inward diffusion of H at the ferromagnetic Ni(111) surface, 2.1 hydrogen atoms nm⁻², surface to subsurface (depth ≤ 2.15 Å), most stable site in each region
functional: r2SCAN+rVV10 on rescaled rev-vdW-DF2 geometries
overall barrier (without zero-point energy): 0.83 eV

SiOCN glass (H atomic fraction 11%, model stoichiometry Si40O40N18C10H14), reaction Si-N + HF → Si-F + H-N of one molecule with one Si-N bond, at one 1.73 Å bond picked for a low transition state, with the attacked Si bonded to 3 O and 1 N, and the leaving N to 1 H and 2 Si at angles of 116° and 116° to the bond, with the molecule beside it, before it reacts
functional: r2SCAN+rVV10
remark: the glass is a bond-switching model
Bader charge of the attacked Si: 3.22 e
Bader charge of the leaving N: -1.93 e
Bader charge of the molecule's F: -0.79 e
Bader charge of the transferred H: 0.69 e

amorphous SiO2 between W(110) electrodes with 1.8 more O per nm², W atom (bonded to 1 O at 2.31 Å and 8 W at 2.65 to 3.18 Å; in the electrode's outer plane) in a stack
functional: r2SCAN ΔSCF
remark: atoms' shifts narrowly missed their lab check; one small model of the interface; the stack has a lower, rebuilt form
core-level W 4f7/2 binding energy (from the Fermi level, calibrated to one measured line): 31.04 eV
core-level W 4f binding-energy shift (relative to the mean line inside the electrode): -0.06 eV

bixbyite Y2O3(111) with a bridging hydroxyl coverage of 3.1 OH/nm², reaction O-H* + SiMe3(NMe2) → O-SiMe3* + HNMe2 (first ligand exchange), in-plane supercell area 1.94 nm²
functional: rev-vdW-DF2//r2SCAN+rVV10
remark: r2SCAN+rVV10 missed its lab check on barriers
activation barrier (from the adsorbed state): 1.09 eV
transition-state energy (relative to the separated reactants): 0.37 eV
reverse barrier (from the adsorbed products): 2.23 eV
overall barrier (largest rise from any state to a later one, desorption included): 1.09 eV

wurtzite GaN alloyed with La at 33.3% of the cation sites, (0001) thin film under -2% biaxial strain, one quasirandom Ga32La16N48 supercell
functional: DFT-PBEsol
remark: not checked against measurements
longitudinal sound speed along c at open circuit: 5.83 km/s

an isolated pair of neutral Be and Ni atoms, lowest electronic state found
functional: scalar-relativistic r2SCAN
highest occupied orbital energy (0.35 Å apart): -3.67 eV
highest occupied orbital energy (0.4 Å apart): -3.63 eV
highest occupied orbital energy (0.45 Å apart): -3.58 eV
highest occupied orbital energy (0.5 Å apart): -3.52 eV
highest occupied orbital energy (0.6 Å apart): -3.43 eV
highest occupied orbital energy (0.7 Å apart): -3.70 eV

In2O3 (amorphous), In atom (neighbours O at 2.03, 2.10, 2.16, 2.20 and 2.25 Å; nearest metal In at 3.32 Å; 2.56 Å from the defect) at interstitial H (charge +1; as a hydroxyl; nearest metals In at 2.6 Å, In at 2.7 Å, In at 2.8 Å, In at 2.9 Å and In at 3.1 Å)
functional: DFT-r2SCAN
remark: such values missed their lab check, which had only other elements; a learned potential made the glass
quadrupole coupling C_Q of ¹¹⁵In: -208 MHz
field-gradient asymmetry η: 0.80

α-quartz SiO2, interstitial oxygen next to germanium substituting for silicon, charge +2, spin 1, about C1 symmetry, nucleus: Si with 4 O at 1.55 to 1.93 Å, 2.77 Å from the atom with the most spin
functional: DFT-HSE06
net spin on the atom (in its Voronoi cell): 0.020 electrons
net s spin on the atom (in its PAW sphere): 0.002 electrons
net p spin on the atom (in its PAW sphere): 0.008 electrons
net d spin on the atom (in its PAW sphere): 0.007 electrons

cleavage of the Ge–O bond by H3PO4 in water for the GeF3-OSiH3 cluster model of oxidized SiGe, associative pathway, 3 additional explicit waters, etchant concentration 1 mol/L
functional: ωB97M-V/C-PCM//B3LYP-D4
remark: this method missed its lab check; the change with temperature is unreliable
log10 of the Eyring rate per bond in s⁻¹ (80 °C, 1 mol/L of etchant): 4.2
log10 of the Eyring rate per bond in s⁻¹ (160 °C, 1 mol/L of etchant): 4.8

Ge (Fd-3m) with P on 0.781% of the Ge sites (3.4×10²⁰ cm⁻³), periodic array of neutral dopants, at the undoped r2SCAN lattice, conduction band edge taken at L
functional: DFT-r2SCAN
remark: the same calculation in HSE06 missed its lab check
change from spin-orbit coupling in the optical effective mass (undoped host with as many electrons in rigid bands): 0.0 %

IrSi(011) slab with one Al atom substituted at the Ir site 3.5 Å below its Si-terminated surface, indexed with b < a < c
functional: BEEF-vdW on rescaled rev-vdW-DF2 geometries
remark: the same calculation in rev-vdW-DF2 missed its lab check on pure metals; a whole plane shifted sideways, so it may depend on the slab's size
substitution energy (Al taken from solid Al, Ir returned to solid Ir): 0.47 eV

Al3YN4 (Cm), sodium substituting for aluminum, ordered-alloy cell, site 2a, N coordination number 4, mean interatomic distance to these N atoms 1.95 Å
functional: r2SCAN with HSE06 band edges
remark: such peaks were too low in GaN
emission peak if radiative (electron capture at charge -1): 1.64 eV

Pca2_1 ZrO2 (001) slab in vacuum (6 cation layers), polar axis c, 1×2 cell, with 2 × (OH⁻ added on the positive face and H⁺ added on the negative face), doped with 1 Al for Zr and 1 interstitial H per 53 Å² cell, dopants in the middle layers
functional: r2SCAN+rVV10
remark: not checked against measurements; sensitive to the arrangement of H; its sign can depend on which middle layer the dopants took
change on doping in the vacuum-level step (polarization's positive face minus polarization's negative face): 0.14 eV

one Mg atom on a free-standing graphene monolayer with a divacancy and 4 substitutional O at its rim
functional: RPBE on r2SCAN+rVV10 geometries
remark: the same calculation in r2SCAN+rVV10 missed its lab check; the top is a crossing of two electronic states; may not be converged
energy relative to the free atom (at the transition state for passing through): 0.54 eV
energy relative to an adatom on the pristine sheet (at the transition state for passing through): 0.49 eV

the gas-phase protolysis MoO2Cl2 + CH3CH(CH3)OH → MoO2(CH3CH(CH3)O)Cl + HCl
functional: ωB97M-V//ωB97X-D3(BJ)
remark: this method missed its lab check on activation energies
activation enthalpy at 298 K (from separated reactants, singlet path): 17.9 kJ/mol

Si(100)-(2×1), with one H on each dimer atom, etch step H2O2(g) → H2O (near the surface, with no covalent bond to it) + O (on its neighbour Si and a further Si), with the surface's Si-Si parted (the first reaction of H2O2 near the Ge-Si back bond of (*Si)2(*SiH)GeH; Ge in place of the reacting Si atom), 1.18 nm² cell
functional: RPBE//r2SCAN+rVV10
remark: r2SCAN+rVV10 missed its lab check on barriers; another bond may react more easily
activation barrier (from the adsorbed state): 0.86 eV
transition-state energy (relative to the separated reactants): 1.00 eV
reverse barrier: 4.95 eV
overall barrier (largest rise from any state to a later one): 1.00 eV